DFT results

A C atom (bonded to 3 F and C; C-F 1.33 to 1.36 Å, C-C 1.53 Å) of intact adsorbed hexafluoroacetylacetone (enol) on bare GaAs(110) (coverage 0.74 per nm²) was studied in r2SCAN+rVV10, where its height above the adsorbate-free surface's top heavy atom equals 2.0 Å.
A Zn atom (bonded to 3 O; to 4 O without the defect; 3.00 Å from the defect) at an O vacancy (charge +2; the missing O was bonded to 2 In and 2 Zn; nearest metals Zn at 2.3 Å, Zn at 2.3 Å, In at 2.7 Å, In at 3.0 Å and Zn at 3.0 Å) in amorphous indium-zinc oxide (1:2 In:Zn) was studied in r2SCAN (remark: such values missed their lab check; a learned potential made the glass), where its quadrupole coupling C_Q of ⁶⁷Zn equals 50.8 MHz and its field-gradient asymmetry η equals 0.45.
Within r2SCAN+rVV10, SiMe3Cl adsorbed on β-Si3N4(0001) with 6.0 Si-H and 6.0 NH per nm² (coverage 0.67 per nm², intact) is found to have a net Bader charge on the adsorbate of 0.00 e and a vacuum level shift on adsorption of -0.37 eV.
Within PBE0-D3(BJ)/SMD//B3LYP-D4, the aqueous cleavage of the Si-N bond of Si(NH2)2(OH)-NHSiH3 (a cluster model of silicon nitride) by H3PO4 (3 further explicit waters, etchant at 1 mol/L, associative path) (remark: this method missed its lab check) is found to have a Gibbs energy of the second transition state relative to the separated reactants (2 H transfers, 25 °C) of -39.2 kJ/mol, a Gibbs energy of the second intermediate relative to the separated reactants (adduct, 25 °C) of -63.7 kJ/mol and a Gibbs energy of the third transition state relative to the separated reactants (Si-O forms, 25 °C) of -19.8 kJ/mol.
Within rev-vdW-DF2//r2SCAN+rVV10, the reaction O-AlMe(OiPr)* + H2O2 → O-Al(OMe)(OiPr)* + H2O (oxidant's insertion; following O-H* + AlMe2(OiPr) → O-AlMe(OiPr)* + CH4; the grafted Al is bonded to one O and one OH of the surface) on hydroxylated alpha-Al₂O₃ (0001) surface with 15.3 bridging OH groups per square nanometre (1.37 nm² cell) (remark: not checked against measurements) is found to have an activation barrier (from the adsorbed state) of 0.46 eV, a transition-state energy (relative to the separated reactants) of -0.51 eV, a reverse barrier (from the adsorbed products) of 3.98 eV and an overall barrier (largest rise from any state to a later one, desorption included) of 0.68 eV.
The band of the rock of CH3 bonded to Si (mixed with the antisymmetric Si-C stretch of CH3 bonded to Si; the 2nd highest in wavenumber of 3 such; 2 modes per cell) at the reacting site after the step O-H* + SiMe3(NMe2) → O-SiMe3* + HNMe2 on α-quartz SiO₂(0001) covered with geminal silanols at a density of 9.7 nm⁻² (1.4 nm² cell) was studied in PBEsol (remark: such values missed their lab check in r2SCAN+rVV10; the product may have lower forms), where its harmonic wavenumber (intensity-weighted mean) equals 742 cm-1.
Within PBEsol ΔSCF on r2SCAN+rVV10 geometries, a B atom (bonded to 3 C, and to N of the surface) of intact adsorbed BMe3 on bare TiN(100) surface (coverage 0.86 per nm²) (remark: not checked against measurements; the hole is probably overscreened in this small cell) is found to have a core-level B 1s binding-energy shift (relative to B bonded to 3 C in gaseous BMe3, after adding the adsorbate-free surface's work function) of -3.03 eV.
Within r2SCAN on PBEsol geometries, anti-site disordering in tetragonal Ru₂Al₃ in I4/mmm (long-range order parameter 0.00, where 1 is ordered and 0 random, begun with parallel moments) (remark: the lattice partly rebuilt itself on relaxing; a cell changed shape, which a film might not allow; this functional tends to overestimate metals' moments; relaxed without spin) is found to have a mean size of an atom's magnetic moment of 0.01 μB and a largest size of an atom's magnetic moment of 0.28 μB.